{"formula": "Cs2RbSb2Cl9", "sg": "P-3m1, #164", "xc": "r²SCAN + spin-orbit coupling", "valence spin splitting [meV]": 0.00, "valence spin splitting coefficient α [eV Å]": 0.00, "conduction spin splitting [meV]": 0.00, "conduction spin splitting coefficient α [eV Å]": 0.00}
{"formula": "Cs2Ag2CdCl6", "sg": "R-3m", "xc": "r²SCAN + spin-orbit coupling", "valence spin splitting [meV]": 0.00, "valence spin splitting coefficient α [eV Å]": 0.00, "conduction spin splitting [meV]": 0.00, "conduction spin splitting coefficient α [eV Å]": 0.00}
{"formula": "CaBiO3", "sg": "R3, #146", "xc": "r²SCAN + spin-orbit coupling", "valence spin splitting [meV]": 25, "conduction spin splitting [meV]": 62, "conduction spin splitting coefficient α [eV Å]": 0.19}
{"formula": "Ba3O2At2", "sg": "C2/m, #12", "xc": "r²SCAN + spin-orbit coupling", "valence spin splitting [meV]": 0.00, "valence spin splitting coefficient α [eV Å]": 0.00, "conduction spin splitting [meV]": 0.00, "conduction spin splitting coefficient α [eV Å]": 0.00}
{"formula": "Li2TlBiBr6", "sg": "R-3, #148", "xc": "r²SCAN + spin-orbit coupling", "valence spin splitting [meV]": 0.00, "valence spin splitting coefficient α [eV Å]": 0.00, "conduction spin splitting [meV]": 0.00, "conduction spin splitting coefficient α [eV Å]": 0.00}
{"formula": "C14H12BrNO", "sg": "P-1, #2", "xc": "r²SCAN + spin-orbit coupling", "valence spin splitting [meV]": 0.00, "valence spin splitting coefficient α [eV Å]": 0.00, "conduction spin splitting [meV]": 0.00, "conduction spin splitting coefficient α [eV Å]": 0.00}
{"formula": "C14H18Br2HgN2", "sg": "P-1", "xc": "r²SCAN + spin-orbit coupling", "valence spin splitting [meV]": 0.00, "valence spin splitting coefficient α [eV Å]": 0.00, "conduction spin splitting [meV]": 0.00, "conduction spin splitting coefficient α [eV Å]": 0.00}
{"formula": "strontium ye'elimite (Sr4Al6O12(SO4))", "sg": "I-43m, #217", "xc": "r²SCAN + spin-orbit coupling", "valence spin splitting [meV]": 0.00, "conduction spin splitting [meV]": 0.00}
{"formula": "TlBa2LaSe4", "sg": "P2/m", "xc": "r²SCAN + spin-orbit coupling", "valence spin splitting [meV]": 0.00, "valence spin splitting coefficient α [eV Å]": 0.00, "conduction spin splitting [meV]": 0.00, "conduction spin splitting coefficient α [eV Å]": 0.00}
{"formula": "C10H8I2N2Pd", "sg": "C2/c, #15", "xc": "r²SCAN + spin-orbit coupling", "valence spin splitting [meV]": 0.00, "valence spin splitting coefficient α [eV Å]": 0.00, "conduction spin splitting [meV]": 0.00, "conduction spin splitting coefficient α [eV Å]": 0.00}
{"formula": "CsPbPS4", "sg": "Pnma, #62", "xc": "r²SCAN + spin-orbit coupling", "valence spin splitting [meV]": 0.00, "valence spin splitting coefficient α [eV Å]": 0.00, "conduction spin splitting [meV]": 0.00, "conduction spin splitting coefficient α [eV Å]": 0.00}
{"formula": "C7H6CuIN4", "sg": "C2, #5", "xc": "r²SCAN + spin-orbit coupling", "valence spin splitting [meV]": 11, "valence spin splitting coefficient α [eV Å]": 0.12, "conduction spin splitting [meV]": 0.00}
{"formula": "Y2AgAuSe4", "sg": "P-6m2", "xc": "r²SCAN + spin-orbit coupling", "valence spin splitting [meV]": 0.00, "conduction spin splitting [meV]": 0.00}
{"formula": "C7H3AgN2O6", "sg": "P2_1/c, #14", "xc": "r²SCAN + spin-orbit coupling", "valence spin splitting [meV]": 0.00, "valence spin splitting coefficient α [eV Å]": 0.00, "conduction spin splitting [meV]": 0.00, "conduction spin splitting coefficient α [eV Å]": 0.00}
{"formula": "LaNbPt2Sn2", "sg": "Pmn2_1, #31", "xc": "r²SCAN + spin-orbit coupling", "valence spin splitting [meV]": 160, "conduction spin splitting [meV]": 7}
{"formula": "Ba2Be2O(BO3)2", "sg": "P-6c2", "xc": "r²SCAN + spin-orbit coupling", "valence spin splitting [meV]": 64, "conduction spin splitting [meV]": 0.00}
{"formula": "CdAsCl", "sg": "P2_1/m, #11", "xc": "r²SCAN + spin-orbit coupling", "valence spin splitting [meV]": 0.00, "valence spin splitting coefficient α [eV Å]": 0.00, "conduction spin splitting [meV]": 0.00, "conduction spin splitting coefficient α [eV Å]": 0.00}
{"formula": "K2TlAlF6", "sg": "R-3, #148", "xc": "r²SCAN + spin-orbit coupling", "valence spin splitting [meV]": 0.00, "valence spin splitting coefficient α [eV Å]": 0.00, "conduction spin splitting [meV]": 0.00, "conduction spin splitting coefficient α [eV Å]": 0.00}
{"formula": "BiTiNbO6", "sg": "P-31c, #163", "xc": "r²SCAN + spin-orbit coupling", "valence spin splitting [meV]": 0.00, "valence spin splitting coefficient α [eV Å]": 0.00, "conduction spin splitting [meV]": 0.00, "conduction spin splitting coefficient α [eV Å]": 0.00}
{"formula": "C18H8B2N4O4", "sg": "P-1, #2", "xc": "r²SCAN + spin-orbit coupling", "valence spin splitting [meV]": 0.00, "valence spin splitting coefficient α [eV Å]": 0.00, "conduction spin splitting [meV]": 0.00, "conduction spin splitting coefficient α [eV Å]": 0.00}
{"formula": "C13H18O3", "sg": "P2_1, #4", "xc": "r²SCAN + spin-orbit coupling", "valence spin splitting [meV]": 0.00, "conduction spin splitting [meV]": 0.00}
{"formula": "Ca3Co2H12", "sg": "P-3m1, #164", "xc": "r²SCAN + spin-orbit coupling", "valence spin splitting [meV]": 0.00, "valence spin splitting coefficient α [eV Å]": 0.00, "conduction spin splitting [meV]": 0.00, "conduction spin splitting coefficient α [eV Å]": 0.00}
{"formula": "Li4BiSc3S8", "sg": "R-3m", "xc": "r²SCAN + spin-orbit coupling", "valence spin splitting [meV]": 0.00, "valence spin splitting coefficient α [eV Å]": 0.00, "conduction spin splitting [meV]": 0.00, "conduction spin splitting coefficient α [eV Å]": 0.00}
{"formula": "CaScAlSiO6", "sg": "C2, #5", "xc": "r²SCAN + spin-orbit coupling", "valence spin splitting [meV]": 0.00, "conduction spin splitting [meV]": 0.00}
{"formula": "Ac2PH2Cl", "sg": "P-3m1, #164", "xc": "r²SCAN + spin-orbit coupling", "valence spin splitting [meV]": 0.00, "valence spin splitting coefficient α [eV Å]": 0.00, "conduction spin splitting [meV]": 0.00, "conduction spin splitting coefficient α [eV Å]": 0.00}
{"formula": "MgScGaCl6", "sg": "P-31c, #163", "xc": "r²SCAN + spin-orbit coupling", "valence spin splitting [meV]": 0.00, "valence spin splitting coefficient α [eV Å]": 0.00, "conduction spin splitting [meV]": 0.00, "conduction spin splitting coefficient α [eV Å]": 0.00}
{"formula": "MgTeO4", "sg": "P2_1/c, #14", "xc": "r²SCAN + spin-orbit coupling", "valence spin splitting [meV]": 0.00, "valence spin splitting coefficient α [eV Å]": 0.00, "conduction spin splitting [meV]": 0.00, "conduction spin splitting coefficient α [eV Å]": 0.00}
{"formula": "SrAcGaS4", "sg": "P21/m", "xc": "r²SCAN + spin-orbit coupling", "valence spin splitting [meV]": 0.00, "valence spin splitting coefficient α [eV Å]": 0.00, "conduction spin splitting [meV]": 0.00, "conduction spin splitting coefficient α [eV Å]": 0.00}
{"formula": "InSbO3", "sg": "R-3, #148", "xc": "r²SCAN + spin-orbit coupling", "valence spin splitting [meV]": 0.00, "valence spin splitting coefficient α [eV Å]": 0.00, "conduction spin splitting [meV]": 0.00, "conduction spin splitting coefficient α [eV Å]": 0.00}
{"formula": "SiSeS", "sg": "Ima2, #46", "xc": "r²SCAN + spin-orbit coupling", "valence spin splitting [meV]": 0.00, "conduction spin splitting [meV]": 4}
{"formula": "LiCdCl3", "sg": "P21/m", "xc": "r²SCAN + spin-orbit coupling", "valence spin splitting [meV]": 0.00, "valence spin splitting coefficient α [eV Å]": 0.00, "conduction spin splitting [meV]": 0.00, "conduction spin splitting coefficient α [eV Å]": 0.00}
{"formula": "Rb5HCl4", "sg": "Immm, #71", "xc": "r²SCAN + spin-orbit coupling", "valence spin splitting [meV]": 0.00, "valence spin splitting coefficient α [eV Å]": 0.00, "conduction spin splitting [meV]": 0.00, "conduction spin splitting coefficient α [eV Å]": 0.00}